Formula & Symmetry & Case & Theory & Remark & Result \\
\hline
ZnFeLa₂O₆ & No. 148 & Sr_La, 1 in 8 & r2SCAN & doubtful: the cells may differ in a second way, such as a distortion that only some of them made, so their differences needn't come from the stated change & substitution energy 2.16 eV \\
PtRu₆Nb₅ & No. 71 & - & PBEsol & - & bulk modulus 261 GPa \\
ZrCaTeO₆ & No. 149 & N_O, 1 in 18 & HISS & - & calculated widest gap near the Fermi level 4.131 eV; calculated gap between filled and empty levels 4.131 eV; net spin moment of the cell 1 μB; largest spin moment on one atom 0.738 μB \\
hexagonal delafossite CuYO₂ & - & Ge_Cu, 1 in 8 & vdW-DF & - & net spin moment of the cell 0.998 μB; largest spin moment on one atom 0.253 μB \\
Rh₂MgSi (001) surface & No. 63 & 14.0 Å film & HISS & - & density of states within about 0.2 eV of the Fermi level 0.317 states/eV per atom \\
Y2Pt2Sn & P4/mbm & Ni substituting for Pt, 1 in 12 & PBEsol & - & substitution energy 1.31 eV \\
CrPdO₄ & No. 109 & - & r2SCAN & - & formation energy -1.30 eV/atom \\
AlNb₄C₃ MAX phase & - & Fe_Al, 25% Fe & HSE06 & - & density of states within about 0.4 eV of the Fermi level 0.272 states/eV per atom; spin polarisation near the Fermi level 2.10 %; net spin moment of the cell 2.813 μB; largest spin moment on one atom 3.234 μB \\
Sc₅As₄Se & No. 71 & - & PBEsol & - & density of states within about 0.4 eV of the Fermi level 0.228 states/eV per atom \\
AlPt₄Sc₂Si₃ & No. 115 & Sb_Si (8-fold site), 1 in 12 & PBEsol & - & substitution energy 1.04 eV \\
Zr₂HfS₃Se₃ & No. 146 & atomically thin sheet, 1 layer & r2SCAN+D3(BJ) & doubtful & ionization energy 6.22 eV \\
AlB2-type YbB₂ & - & Heᵢ⁰, 54-atom cell & r2SCAN & - & largest shift of a host atom 0.158 Å \\
NbSn3S7Se & P3m1 & Bi substituting for Sn (site 3 of 3), 1 in 9 & LDA & - & density of states within about 0.4 eV of the Fermi level 0.238 states/eV per atom \\
CuRh₈ (110) surface & No. 139 & 11.3 Å film & r2SCAN & - & density of states within about 0.2 eV of the Fermi level 1.603 states/eV per atom \\
SnHfS₄ & No. 156 & Nb_Hf (site 1 of 2), 1 in 6 & r2SCAN+D3(BJ) & - & lattice constant a 3.629 Å; lattice constant c 23.80 Å; mean distance from the doped site to its 6 nearest neighbours 2.511 Å; change in volume per atom -0.932 % \\
GaZn₂Ca₃ (110) surface & No. 123 & 10.2 Å film & r2SCAN & - & calculated band gap 0.00 eV \\
Ag₂TeSe₄ & No. 55 & - & r2SCAN & - & density of states within about 0.4 eV of the Fermi level 0.409 states/eV per atom \\
FeLaGe₃ (100) surface & No. 107 & 4.3 Å film & PET-OMat-S (machine-learned potential) & - & surface energy 0.98 J/m2 \\
PdRuAs & No. 216 & - & HSE06 & - & bulk modulus 204 GPa \\
CaCsSbCl₆ (11-20) surface & No. 149 & 14.0 Å film & BLYP & doubtful: it includes the strain energy of another functional's geometry & surface energy 0.14 J/m2 \\
Zn₂Ti Laves phase (10-10) surface & - & 13.0 Å film & r2SCAN & - & work function 4.09 eV \\
BiSc₅ & No. 65 & - & MACE-MPA-0 (machine-learned potential) & - & shear modulus (Hill average) 27.80 GPa; Young's modulus (Hill average) 71.30 GPa; Poisson's ratio (Hill average) 0.282; longitudinal speed of sound in a polycrystal 4.304 km/s; transverse speed of sound in a polycrystal 2.370 km/s; elastic Debye temperature 271.7 K \\
MnTl₂SiSe₄ (100) surface & No. 121 & 11.9 Å film & r2SCAN+rVV10 & not the ground state & largest spin moment on one atom 4.486 μB \\
ThNa₂Rb₂O₄ & No. 12 & Va_O⁰ (3-fold site), 27-atom cell, from the pure elements & PBEsol & - & formation energy 5.35 eV \\
CdGa2HfO6 & P-3m1 & (10-10) surface, 8.9 Å film & HSE06 & - & mean distance to the nearest neighbour 1.941 Å; distance between the film's outermost nuclei 8.086 Å; shortest distance between two atoms 1.751 Å \\
Hf5TiN5 & C2/m & neutral N vacancy (site 2 of 3), 33-atom cell & r2SCAN & - & density of states within about 0.4 eV of the Fermi level 0.389 states/eV per atom \\
PtHf₃Se₈ & No. 12 & atomically thin sheet, 2 layers & rVV10 & - & ionization energy 5.48 eV \\
Cu₈Ir & No. 139 & Cᵢ⁰, 27-atom cell & r2SCAN & - & density of states within about 0.4 eV of the Fermi level 0.290 states/eV per atom \\
FeNb₃Ta₂ & No. 8 & - & r2SCAN & - & bulk modulus 175 GPa \\
Na2SO3 & P-3 & neutral S vacancy, 36-atom cell, from the pure elements & PBEsol & - & formation energy 9.87 eV \\
PtNiFe₆N₂ & No. 225 & - & r2SCAN & - & formation energy -0.14 eV/atom \\
YMnGe & - & (001) film, about 14 Å thick (on the ordered crystal's own axes) & r2SCAN & - & density of states within about 0.2 eV of the Fermi level 0.763 states/eV per atom; spin polarisation near the Fermi level 14.94 %; largest spin moment on one atom 3.361 μB \\